DFT results

## reaction Rh(C2H4)2(Cp)* + H* → Rh(C2H4)2* + CpH* on Rh(111) precovered with 12.7 H per nm², simulation cell of 1.57 nm² in the surface plane
RPBE//rev-vdW-DF2 results
remark: the barrier may be too high, as the path starts above the reactants' lowest state; only an estimate, as no saddle converged
energy barrier measured from the isolated adsorbed reactants: 2.01 eV

## oxygen-assisted abstraction Ir(CH2CHCH2)(CO)3* + O* → Ir(CO)3* + CH2CH(CH2)O* on Ir(111) precovered with 7.4 O per nm², simulation cell of 1.61 nm² in the surface plane
rev-vdW-DF2 results
remark: this method missed its lab check on clean surfaces' barriers; a ligand is bound by another atom than usual; an adsorbed state may be short-lived; the barrier may be far too high, as the path may not begin at the reactant's lowest pose; a lower path, on which other bonds change too, may exist; the barrier may be too low, as DFT didn't follow the whole path; a lower path may have been missed
energy barrier measured from the isolated adsorbed reactants: 2.93 eV

## reaction Ru(CH2CHCHCH2)(PhEt)* + O* → Ru(cyclo[C(CHCH3)CHCHCHCHCH])(CH2CHCHCH2)* + OH* on Ru(0001) precovered with 7.5 O per nm², 1.59 nm² cell, PhEt: ethylbenzene
optB88-vdW//rev-vdW-DF2 results
remark: the same calculation in rev-vdW-DF2 missed its lab check on clean surfaces' barriers; an adsorbate's ring lies on the surface, and has nearly left its metal; an adsorbed state may be short-lived; the barrier may be far too high, as the path may not begin at the reactant's lowest pose; the barrier may be too low, as DFT didn't follow the whole path
energy barrier measured from the isolated adsorbed reactants: 1.22 eV